Simulation summary

Q: What does MVS give for trigonal IrNiCu (P3m1)?
A: The density of states within about 0.2 eV of the Fermi energy is 0.831 states/eV per atom, the average v_F is 4.015 10⁵ m/s, the spin polarisation of the electronic states near the Fermi level is -60.04 % and the maximum local spin moment is 0.794 Bohr magnetons.